triclinic SiO2 (silicon(IV) oxide) (P1, no. 1) by BKS (force field) => relative energy vs. the C2 polymorph 0.00 meV per atom